DFT results

compound	system	theory	remark	result
SiO2(101) (α-cristobalite, single SiOH: 4.9 nm⁻²)	O atom (in Cl3GeH2HfO3; bonded to Ge and Hf) of the adsorbed product of the step Ge-O-H* + HfCl4 → Ge-O-HfCl3* + HCl (earlier: GeCl4 binds at O-H and loses Cl as HCl, then H2O replaces the grafted group's Cl with OH, releasing HCl (three times)), coverage 0.61 per nm²	HSE06 ΔSCF on r2SCAN+rVV10 geometries	its lab check passed, but had no case like this; the product may have lower forms	EB(O 1s) (adsorbate-free surface E_vac = 0, calibrated to one experimental line) 536.98 eV; O 1s chemical shift referenced to the substrate's own O 1s line -0.98 eV
amorphous Al2O3 between W(110) electrodes with 6.2 more O per nm²	O atom (bonded to 3 Al at 1.75 to 1.83 Å; 3.3 Å into the amorphous Al2O3 from the electrode's outer plane) in a stack	LAK ΔSCF on r2SCAN geometries	atoms' shifts narrowly missed their lab check; one small model of the interface; the stack has a lower, rebuilt form; the oxide's binding energies are probably too high	Fermi-level-referenced O 1s binding energy (calibrated with one measured line) 532.10 eV
clean anatase TiO2(101)	-	PBEsol ΔSCF on r2SCAN+rVV10 geometries	-	O 1s core ionization energy at an interior site around 6 Å deep (from the vacuum level, calibrated to one experimental peak) 535.67 eV
clean NiAl(110) surface	O atom (in CO; bonded to C) of reacted COS (split into CO (on Ni) and S (on Al and Ni)), coverage 1.08 per nm²	RPBE ΔSCF on r2SCAN+rVV10 geometries	its lab check passed, but had no case like this; other products may be lower	O 1s XPS peak position on a Fermi-referenced binding-energy scale calibrated with one measured line 532.34 eV
hydroxylated m-HfO2(-111) with terminal and bridging OH coverages of 2.3 and 2.3 nm⁻²	surface O atom (bonded to Hf, and to Ta of the adsorbate; 0.2 Å above the adsorbate-free surface's top heavy atom) beside the adsorbed product of the step O-H* + TaCl5 → O-TaCl4* + HCl, coverage 0.76 per nm²	PBEsol ΔSCF on r2SCAN+rVV10 geometries	its lab check passed, but had no case like this; the product may have lower forms	EB(O 1s) (adsorbate-free surface E_vac = 0, calibrated to one experimental line) 535.66 eV; O 1s chemical shift referenced to the substrate's own O 1s line 0.31 eV
clean Si-Co-Si trilayer-terminated CoSi2(111)	O atom (in C2CoNO3; bonded to N) of reacted Co(CO)3(NO) (split into C2CoNO3 (on Co and Si) and CO (on Co)), coverage 0.91 per nm²	RPBE ΔSCF on r2SCAN+rVV10 geometries	its lab check passed, but had no case like this; other products may be lower	O 1s XPS peak position on a Fermi-referenced binding-energy scale calibrated with one measured line 532.69 eV
gaseous tetramethoxozirconium (Zr(OMe)4)	O atom (bonded to C and Zr; one of 4 alike), isolated molecule	r2SCAN ΔSCF on r2SCAN+rVV10 geometries	its lab check passed, but lacked some of these elements	O 1s XPS binding energy on the vacuum scale with single-line experimental calibration 536.77 eV; ΔEB(O 1s) relative to O bound to 2 H in H2O(g) -3.13 eV; initial-state O 1s chemical shift referenced to O bonded to 2 H atoms in the free H2O molecule -0.76 eV; core-hole screening part of the O 1s CLS relative to O coordinated to 2 H in an isolated H2O molecule -2.37 eV
a-InGaZnO4 (6.9 OH/nm²)	surface O atom (bonded to In, and to Ta of the adsorbate; accepting an H bond from O; 0.1 Å above the adsorbate-free surface's top heavy atom) beside intact adsorbed TaCl5, coverage 0.86 per nm²	r2SCAN ΔSCF on r2SCAN+rVV10 geometries	its lab check passed, but had no case like this; one small patch, and a learned potential made the glass; the surface is metastable, as it has a lower form; at best metastable, as a reacted form is lower; a bond of the surface opens	EB(O 1s) (adsorbate-free surface E_vac = 0, calibrated to one experimental line) 535.19 eV; O 1s chemical shift referenced to the substrate's own O 1s line 0.64 eV; initial-state contribution to the O 1s core-level shift relative to the substrate peak 0.55 eV; final-state relaxation term in BE(O 1s) − BE(substrate O 1s) 0.09 eV
clean (100) surface of silicon with p(2×2) ordering of buckled dimers	O atom (bonded to C and Si; one of 3 alike) of intact adsorbed Si(OEt)4, coverage 0.85 per nm²	PBEsol ΔSCF on r2SCAN+rVV10 geometries	its lab check passed, but had no case like this; at best metastable, as a reacted form is lower	EB(O 1s) (adsorbate-free surface E_vac = 0, calibrated to one experimental line) 538.11 eV
hydroxylated hexagonal La2O3(0001), with 10.0 OH per nm²	surface O atom (bonded to H and 2 La, and to Hf of the adsorbate; 0.1 Å above the adsorbate-free surface's top heavy atom) beside the adsorbed product of the step O-H* + Hf(NMe2)4 → O-Hf(NMe2)3* + HNMe2, coverage 0.83 per nm²	PBEsol ΔSCF on r2SCAN+rVV10 geometries	its lab check passed, but had no case like this; one of several forms of this termination; the surface is metastable, as it has a lower form; the product may have lower forms; a little less sure, as it converged slowly	EB(O 1s) (adsorbate-free surface E_vac = 0, calibrated to one experimental line) 534.82 eV
clean (0001) face of Al2O3 in the alpha phase	surface O atom (bonded to 2 Al, and to C of the adsorbate; 0.2 Å above the adsorbate-free surface's top heavy atom) beside intact adsorbed CF3COOH, coverage 0.73 per nm²	r2SCAN ΔSCF on r2SCAN+rVV10 geometries	its lab check passed, but had no case like this; at best metastable, as a reacted form is lower; a bond of the surface opens	EB(O 1s) (adsorbate-free surface E_vac = 0, calibrated to one experimental line) 536.89 eV; O 1s chemical shift referenced to the substrate's own O 1s line 1.55 eV; initial-state contribution to the O 1s core-level shift relative to the substrate peak 1.45 eV; final-state relaxation term in BE(O 1s) − BE(substrate O 1s) 0.10 eV
bare Mo(110)	O atom (in CO; bonded to C, and to 2 Mo of the surface) of the adsorbed product of the step CoCp(CO)2 → Co(C5H5)(CO)* + CO*, coverage 0.89 per nm²	PBEsol ΔSCF on r2SCAN+rVV10 geometries	its lab check passed, but had no case like this; the product may have lower forms	O 1s XPS peak position on a Fermi-referenced binding-energy scale calibrated with one measured line 531.85 eV
Rh(111) (clean surface)	O atom (bonded to O, and to 2 Rh of the surface) of intact adsorbed O2, coverage 1.01 per nm²	r2SCAN ΔSCF on r2SCAN+rVV10 geometries	-	O 1s XPS peak position on a Fermi-referenced binding-energy scale calibrated with one measured line 531.20 eV
Ru(0001) (clean surface)	O atom (bonded to Ru) of intact adsorbed RuO4, coverage 0.99 per nm²	RPBE ΔSCF on r2SCAN+rVV10 geometries	its lab check passed, but had no case like this; partly dissociated, with a bond stretched by over 18%; at best metastable, as a reacted form is lower	O 1s XPS peak position on a Fermi-referenced binding-energy scale calibrated with one measured line 529.32 eV
clean TiN(100) surface	O atom (in OH; bonded to H, and to Ti of the surface; donating an H bond to O) of reacted MeSO3H (split into CH3O2S (on Ti) and OH (on Ti)), coverage 0.86 per nm²	r2SCAN ΔSCF on r2SCAN+rVV10 geometries	its lab check passed, but had no case like this; other products may be lower	O 1s XPS peak position on a Fermi-referenced binding-energy scale calibrated with one measured line 530.86 eV
gaseous tris(tert-butoxy)(hydroxy)silane (Si(OH)(OtBu)3)	O atom (bonded to H and Si), isolated molecule	r2SCAN ΔSCF on r2SCAN+rVV10 geometries	-	O 1s XPS binding energy on the vacuum scale with single-line experimental calibration 538.10 eV; ΔEB(O 1s) relative to O bound to 2 H in H2O(g) -1.80 eV; initial-state O 1s chemical shift referenced to O bonded to 2 H atoms in the free H2O molecule -0.40 eV; core-hole screening part of the O 1s CLS relative to O coordinated to 2 H in an isolated H2O molecule -1.40 eV